Computed values

formula & symmetry & method & total magnetic moment per atom [μB/atom] \\
\hline
VRhPdZn & P4mm & DFT-r2SCAN & 0.00 \\